Computed values

[r²SCAN+rVV10] capacitor stack at 0 V (film: wurtzite AlN (0001), both electrodes: Hf (0001)), 8 cation planes thick, hcp Hf strained to fit the film, single domain (remark: the same calculation in HSE06 missed its lab check; an interface reacted): electron barrier height for polarization directed away from the interface = 2.39 eV, electron barrier height for polarization directed toward the interface = 2.80 eV, hole SBH at the interface on the tail side of the polarization vector = 2.55 eV, p-type SBH (polarization into the interface) = 2.14 eV
[PBEsol on r²SCAN+rVV10 geometries] a shorted capacitor of polar (Pca21) Hf0.5Zr0.5O2 (001) between Ti-ended TiN(111) electrodes, 8 cation planes thick, ordered alloy, rock-salt TiN strained to fit the film, abrupt single-domain model, polarization counted from cubic fluorite, with Ti in place of all the outermost cations at its top interface, polarized toward the top interface (remark: the same calculation in HSE06 missed its lab check; sensitive to spin; the film became distorted at an interface): electron barrier height for polarization directed away from the interface = 0.76 eV, electron barrier height for polarization directed toward the interface = 0.58 eV, hole SBH at the interface on the tail side of the polarization vector = 3.28 eV, p-type SBH (polarization into the interface) = 3.45 eV
[PBEsol with a finer k-mesh on r²SCAN+rVV10 geometries] zero-bias MIM junction of FE Hf0.5Zr0.5O2(111) (Pca2_1) with Ru(0001) on both sides, 6 cation planes thick, ordered alloy, hcp Ru strained to fit the film, abrupt single-domain model, polarization counted from cubic fluorite, with Si in place of all the outermost cations at its top interface, polarized toward the top interface (remark: the same calculation in HSE06 missed its lab check; the film became distorted at an interface): electron barrier height for polarization directed away from the interface = 1.59 eV, electron barrier height for polarization directed toward the interface = 2.00 eV, hole SBH at the interface on the tail side of the polarization vector = 2.31 eV, p-type SBH (polarization into the interface) = 1.91 eV
[RPBE on r²SCAN+rVV10 geometries] a shorted capacitor of wurtzite AlN (0001) between LaO-ended LaNiO3(001) electrodes, 8 cation planes thick, cubic perovskite LaNiO3 strained to fit the film, abrupt single-domain model (remark: the same calculation in HSE06 missed its lab check; an electrode reconstructed; a band edge is near the Fermi level in r2SCAN+rVV10, so carriers may spill into the film): electron barrier height for polarization directed away from the interface = 4.08 eV, electron barrier height for polarization directed toward the interface = -0.05 eV, hole SBH at the interface on the tail side of the polarization vector = 0.10 eV, p-type SBH (polarization into the interface) = 4.23 eV
[PBEsol with a finer k-mesh on r²SCAN+rVV10 geometries] wurtzite Ga0.67Sc0.33N(0001) film sandwiched between Nb-terminated NbN(111) electrodes under short-circuit conditions, 8-cation-layer film, minority cations ordered in zigzag chains, NaCl-type NbN electrodes strained to the film's lattice, monodomain, sharp interfaces (remark: the same calculation in HSE06 missed its lab check; the electrode is strained by up to 6.2%): electron barrier height for polarization directed away from the interface = 1.02 eV, electron barrier height for polarization directed toward the interface = 0.85 eV, hole SBH at the interface on the tail side of the polarization vector = 2.04 eV, p-type SBH (polarization into the interface) = 2.20 eV
[r²SCAN+rVV10] shorted capacitor of monoclinic (P21/c) ZrO2 (001) between Si-ended CoSi2(001) electrodes, 8 cation planes thick, clamped to the polar phase's lattice, twofold axis a along the polar phase's long axis, fluorite-type CoSi2 strained to fit the film, abrupt single-domain model (remark: the same calculation in HSE06 missed its lab check): two-interface average electron barrier Φ_e = 0.69 eV, E_F − E_VBM (mean of both interfaces) = 3.56 eV
[PBEsol with a finer k-mesh on r²SCAN+rVV10 geometries] short-circuited SrRuO3/BaTiO3/SrRuO3 (001) capacitor with a tetragonal P4mm film and SrO-terminated electrodes, film: 17 cation layers, termination: TiO2, biaxial strain: -1%, electrodes: SrRuO3 (cubic perovskite) strained to the film, model: abrupt single-domain (remark: the same calculation in HSE06 missed its lab check; sensitive to spin; a band edge is near the Fermi level in r2SCAN+rVV10, so carriers may spill into the film): electron barrier height for polarization directed away from the interface = 0.96 eV, electron barrier height for polarization directed toward the interface = 0.07 eV, hole SBH at the interface on the tail side of the polarization vector = 0.86 eV, p-type SBH (polarization into the interface) = 1.75 eV
[spin-polarized r²SCAN+rVV10 on geometries relaxed without spin] a shorted capacitor of polar (Pca21) HfO2 (001) between Ta-ended TaC(111) electrodes, 8 cation planes thick, rock-salt TaC strained to fit the film, abrupt single-domain model, polarization counted from cubic fluorite (remark: the same calculation in HSE06 missed its lab check): electron barrier height for polarization directed away from the interface = 1.36 eV, electron barrier height for polarization directed toward the interface = 2.00 eV, hole SBH at the interface on the tail side of the polarization vector = 3.64 eV, p-type SBH (polarization into the interface) = 3.00 eV
[PBEsol on r²SCAN+rVV10 geometries] short-circuited SrRuO3/PbTiO3/SrRuO3 (001) capacitor with a tetragonal P4mm film and RuO2-terminated electrodes, 17 cation planes thick, ending in PbO, cubic perovskite SrRuO3 strained to fit the film, abrupt single-domain model, with Sr in place of all the outermost cations at its top interface, polarized toward the top interface (remark: the same calculation in HSE06 missed its lab check; carriers spilled into the film in r2SCAN+rVV10, so barriers and fields reflect a pinned band edge, not the interface): electron barrier height for polarization directed away from the interface = 0.89 eV, electron barrier height for polarization directed toward the interface = -0.32 eV, hole SBH at the interface on the tail side of the polarization vector = 0.71 eV, p-type SBH (polarization into the interface) = 1.92 eV
[TASK on r²SCAN+rVV10 geometries] ZrN/o-Hf0.5Zr0.5O2/ZrN stack in short circuit ((001)-oriented Pca2_1 film, Zr-terminated (111) electrodes), 8 cation layers, ordered alloy, rock-salt ZrN strained to match the film, abrupt interfaces, single domain, polarization referenced to cubic fluorite (remark: the same calculation in HSE06 missed its lab check; the electrode is strained by up to 6.7%; a band edge is near the Fermi level in r2SCAN+rVV10, so carriers may spill into the film): electron barrier height for polarization directed away from the interface = 1.04 eV, electron barrier height for polarization directed toward the interface = 0.08 eV, hole SBH at the interface on the tail side of the polarization vector = 4.27 eV, p-type SBH (polarization into the interface) = 5.24 eV
[r²SCAN+rVV10] ferroelectric t-BaTiO3(001) (P4mm) between (001)-oriented rhodium plates with no voltage across them, 16 cation planes thick, ending in TiO2 below and BaO above, fcc Rh strained to fit the film, abrupt single-domain model, polarized toward the top interface (remark: the same calculation in HSE06 missed its lab check): electron barrier height for polarization directed away from the interface = 0.44 eV, electron barrier height for polarization directed toward the interface = 0.79 eV, hole SBH at the interface on the tail side of the polarization vector = 1.79 eV, p-type SBH (polarization into the interface) = 1.44 eV
[TASK on r²SCAN+rVV10 geometries] zero-bias MIM junction of FE HfO2(001) (Pca2_1) with Au(111) on both sides, sharp-interface monodomain model, 8 cation planes, fcc Au strained to the film's in-plane cell, cubic fluorite reference for P (remark: the same calculation in HSE06 missed its lab check; an electrode reconstructed): electron barrier height for polarization directed away from the interface = 3.75 eV, electron barrier height for polarization directed toward the interface = 3.77 eV, hole SBH at the interface on the tail side of the polarization vector = 2.14 eV, p-type SBH (polarization into the interface) = 2.12 eV
[TASK on r²SCAN+rVV10 geometries] capacitor stack at 0 V (film: wurtzite Al0.75Sc0.25N (0001), both electrodes: Zr (0001)), 8 cation planes across the film, ordered cation sublattice with zigzag chains of the minority species, film's in-plane lattice imposed on hcp Zr, no domain walls (remark: the same calculation in HSE06 missed its lab check; an interface reacted): electron barrier height for polarization directed away from the interface = 1.05 eV, electron barrier height for polarization directed toward the interface = 2.11 eV, hole SBH at the interface on the tail side of the polarization vector = 3.82 eV, p-type SBH (polarization into the interface) = 2.76 eV
[r²SCAN+rVV10] short-circuited MIM structure (insulator: wurtzite GaN(0001), electrodes: WSi2(110)), 8 cation planes thick, tetragonal WSi2 strained to fit the film, abrupt single-domain model (remark: the same calculation in HSE06 missed its lab check; the electrode is strained by up to 6.1%; an electrode reconstructed; in GaN, electron barriers came out too high and hole barriers too low): electron barrier height for polarization directed away from the interface = 0.49 eV, electron barrier height for polarization directed toward the interface = 1.41 eV, hole SBH at the interface on the tail side of the polarization vector = 1.81 eV, p-type SBH (polarization into the interface) = 0.89 eV
[LDA on r²SCAN+rVV10 geometries] shorted capacitor of wurtzite Al0.67Sc0.33N (0001) on Ti-ended TiN(111) and under Al(111), 8 cation planes thick, ordered alloy with zigzag chains of the rarer cation, rock-salt TiN and fcc Al strained to fit the film, abrupt single-domain model, polarized away from the top interface (remark: the same calculation in HSE06 missed its lab check; the bottom electrode is strained by up to 5.6%; an electrode reconstructed): electron barrier height for polarization directed away from the interface = 0.84 eV, electron barrier height for polarization directed toward the interface = 1.47 eV, hole SBH at the interface on the tail side of the polarization vector = 2.08 eV, p-type SBH (polarization into the interface) = 1.44 eV
[HSE06 band edges on the r²SCAN+rVV10 line-up] wurtzite Al0.67Sc0.33N(0001) film sandwiched between N-terminated TiN(111) electrodes under short-circuit conditions, 8-cation-layer film, minority cations ordered in zigzag chains, NaCl-type TiN electrodes strained to the film's lattice, monodomain, sharp interfaces (remark: this method missed its lab check; the electrode is strained by up to 5.6%): electron barrier height for polarization directed away from the interface = 2.84 eV, electron barrier height for polarization directed toward the interface = 2.86 eV, hole SBH at the interface on the tail side of the polarization vector = 1.35 eV, p-type SBH (polarization into the interface) = 1.33 eV